When the gas-phase dissociative ionization e⁻ + BMeF2 → BF2 + CH3⁺ + 2 e⁻ is calculated with CCSD(T)//ωB97X-D3(BJ) (remark: not checked against measurements), the thermochemical reaction threshold ΔE(0 K) is 14.47 eV.
We ran ωB97M-V//ωB97X-D3(BJ) on the reaction TaCl2(g) + e⁻ → TaCl⁺(g) + Cl⁻(g) + e⁻ (remark: not checked against measurements; a ground state's spin is unsure) and found that its thermochemical reaction threshold ΔE(0 K) is 8.94 eV.